Computed values

- Ba2AgAsO6 (I4/m): HISS conduction-band effective mass 2.28 m0
- magnesite (MgCO3) (R-3c), -0.75% biaxial strain in the (0001) plane: GLLB-SC conduction-band effective mass 1.90 m0
- Cd$_3$HgSSeTe$_2$ (Amm2, No. 38): r²SCAN conduction-band effective mass 0.05 m0
- AgCuSc$_2$Se$_4$ (I-42m, No. 121): r²SCAN+D3(BJ)-ATM conduction-band effective mass 1.69 m0
- AgCdCuGeS3Se (No. 1): r²SCAN conduction-band effective mass 0.11 m0
- K$_2$CaZrS$_4$ (P2/m, No. 10): mBJ conduction-band effective mass 0.88 m0
- BeInAlSe$_2$S$_2$ (C2, No. 5): r²SCAN conduction-band effective mass 0.25 m0
- ZnInAlTe4 (I-4): HISS+SOC (remark: doubtful) conduction-band effective mass 0.31 m0
- Ba$_2$SeH$_2$ (I4/mmm, No. 139): LDA conduction-band effective mass 0.47 m0
- Al$_5$P$_4$As (Imm2, No. 44): GGA-PBEsol (remark: doubtful) conduction-band effective mass 0.31 m0
- As$_2$OS$_2$ (P1, No. 1): rVV10 conduction-band effective mass 0.30 m0
- In$_4$GaAs$_4$Sb (R3m, No. 160): MGGAC conduction-band effective mass 0.07 m0
- CsPb$_2$F$_5$ (I4/mmm, No. 139): v2-sregTM conduction-band effective mass 0.43 m0
- BiGaWO6 (P312, No. 149): optB86b-vdW conduction-band effective mass 0.69 m0
- Cs$_2$CaI$_2$Cl$_2$ (I4/mmm, No. 139): r²SCAN conduction-band effective mass 0.45 m0
- ZnGaSbTe (R3m, No. 160): GGA-PBEsol conduction-band effective mass 0.04 m0
- Zn$_2$SnS$_4$ (I-4, No. 82): WC conduction-band effective mass 0.19 m0
- Zn5S3Te2 (R3m): GGA-PBEsol conduction-band effective mass 0.12 m0
- CaCd$_2$Zn$_2$Se$_5$ (R3m, No. 160): r²SCAN conduction-band effective mass 0.13 m0
- Ba2Ca4SeS5 (C2/m): r²SCAN (remark: doubtful) conduction-band effective mass 0.43 m0
- NaHClBr (Cm, No. 8): GGA-PBEsol conduction-band effective mass 0.40 m0
- Cs2Zn3Zr2S8 (P-1): r²SCAN (remark: doubtful) conduction-band effective mass 1.56 m0
- CuCNSe (R3m, No. 160): WC conduction-band effective mass 0.59 m0
- Cs$_2$MgTiTe$_4$ (I-42m, No. 121): rMS-RPBEl conduction-band effective mass 1.35 m0
- Zn$_3$Ga$_3$Te$_2$SeI$_3$ (P31m, No. 157): r²SCAN+D3(BJ) conduction-band effective mass 0.16 m0
- Sr2AlNbO6 (I4/m): GGA-PBEsol conduction-band effective mass 0.89 m0
- CuHg$_2$GaTe$_4$ (Cm, No. 8): HISS conduction-band effective mass 0.08 m0
- ZrPbO$_4$ (I-4m2, No. 119): AK13 conduction-band effective mass 0.75 m0
- Zr3As2O3 (Cmcm): r²SCAN+D3(BJ)-ATM conduction-band effective mass 0.86 m0
- BaRuCdH$_6$ (Cm, No. 8): MVS conduction-band effective mass 1.00 m0
- CsMgSbCl$_6$ (P312, No. 149): r²SCAN conduction-band effective mass 1.51 m0
- Cs$_2$AgAuCd$_2$Se$_4$ (C2/m, No. 12): r²SCAN conduction-band effective mass 0.31 m0